First-principles data

rev-vdW-DF2//r²SCAN+rVV10 gives 1-octanethiol adsorbed on bare Ru(0001) (1.57 nm² cell) (remark: this method missed its lab check on desorption; crowded by its periodic images) a molecular adsorption energy (negative if bound) of -2.24 eV.

rev-vdW-DF2//r²SCAN+rVV10 gives tetrakis(tert-butoxo)hafnium adsorbed on a full inhibitor layer of ethanol (bound by EtOH → C2H5O* + ½ H2; 6.7 per nm²), less one molecule per cell, on bare tungsten(110) (simulation cell cross-section 1.48 nm²) (remark: not checked against measurements; the reference layer relaxed to a lower form) a molecular adsorption energy (negative if bound) of -0.79 eV.

optB88-vdW//r²SCAN+rVV10 gives bis(tert-butylimido)bis(dimethylamido)molybdenum adsorbed on a full inhibitor layer of trimethoxy(propyl)silane (bound by Si(nPr)(OMe)3 + H* → SiC5H13O2* + CH4O; 2.8 per nm²) on amorphous SiO₂ surface with an OH density of 4.1 nm⁻² (simulation cell cross-section 1.45 nm²) (remark: not checked against measurements; one patch of a glass that a learned potential made; the slab has a lower form) a molecular adsorption energy (negative if bound) of -1.12 eV.

rev-vdW-DF2//r²SCAN+rVV10 gives H2 adsorbed on TiN(111):F (one F in each N site of the next layer to grow) (simulation cell cross-section 0.93 nm²) (remark: not checked against measurements) a molecular adsorption energy (negative if bound) of -0.05 eV.

r²SCAN+rVV10 gives methoxo(methyl)bis(methylcyclopentadienyl)hafnium adsorbed on a full inhibitor layer of acetylacetone (enol) (bound by Hacac + NH2* → C5H7O2* + NH3; 3.4 per nm²) on a-Si₃N₄ with an areal density of 4.3 per nm² for NH₂ and 4.3 per nm² for NH (simulation cell cross-section 1.16 nm²) (remark: not checked against measurements; one patch of a glass that a learned potential made; the slab has a lower form) a molecular adsorption energy (negative if bound) of -0.81 eV.

r²SCAN+rVV10 gives bis(ethylbenzene)molybdenum adsorbed on a full inhibitor layer of ethanol (bound by EtOH → C2H5O* + ½ H2; 5.9 per nm²), less one molecule per cell, on bare Mo(110) (1.54 nm² cell) (remark: not checked against measurements; the reference layer relaxed to a lower form) a molecular adsorption energy (negative if bound) of -0.80 eV.

rev-vdW-DF2//r²SCAN+rVV10 gives 1,2,4-triazole adsorbed on amorphous Al₂O₃ surface with an OH density of 7.2 nm⁻² (simulation cell cross-section 1.11 nm²) (remark: not checked against measurements; includes a surface proton's move; one patch of a glass that a learned potential made; the slab has a lower form) a molecular adsorption energy (negative if bound) of -1.46 eV.

r²SCAN+rVV10 gives HfCl4 adsorbed on a full inhibitor layer of 3-hexyne (bound by hexyne + H* → C6H11*; 2.5 per nm²), less one molecule per cell, on amorphous HfO₂ surface with an OH density of 6.7 nm⁻² (simulation cell cross-section 1.19 nm²) (remark: not checked against measurements; one patch of a glass that a learned potential made) a molecular adsorption energy (negative if bound) of -1.82 eV.